Calculated properties

## tetragonal Sc4HfTaCo6 (I4/mmm, tetragonal)
r²SCAN results
average volume per atom: 15.4 Å³ per atom

## TiCrB4 (P6/mmm)
HSEsol results
average volume per atom: 7.7 Å³ per atom